Calculated properties

Task: estimate the LDA result for MgIn4Ga4 in I4/mmm.
Answer: mean density of states in a window of roughly ±0.4 eV centred on EF 0.386 states/eV per atom

Task: estimate the HISS result for an Ag(Rh) center in In₃Rh₂Sc₃ in P-62m, no. 189 (1 in 6).
Answer: mean density of states in a window of roughly ±0.4 eV centred on EF 0.428 states/eV per atom

Q: What does HSEsol give for a Sn(Bi) center (9-fold site) in Bi₃Sr₅O in Fmmm, no. 69 (1 in 12) (remark: doubtful: the cells may differ in a second way, such as a distortion that only some of them made, so their differences needn't come from the stated change)?
A: The mean density of states in a window of roughly ±0.4 eV centred on EF is 0.129 states/eV per atom.

Task: estimate the r2SCAN result for a Rh(Co) center in NiCo₂Ir in P4/mmm, no. 123 (1 in 16).
Answer: mean density of states in a window of roughly ±0.4 eV centred on EF 0.856 states/eV per atom, spin polarisation near the Fermi level -37.13 %, net spin magnetic moment per cell 43.13 μB and maximum site-projected spin moment 2.112 μB